Simulation summary

When MgZnSiS4 (Imma) is calculated with DFT-r2SCAN, the Zn–neighbour distance averaged over the 6 closest atoms is 2.519 Å.